Computed values

YSc2Zr [Amm2] / r2SCAN / Sc–Sc nearest-neighbor distance: 3.00 Å / d_NN(Y–Sc): 3.17 Å / d_NN(Sc–Zr): 3.23 Å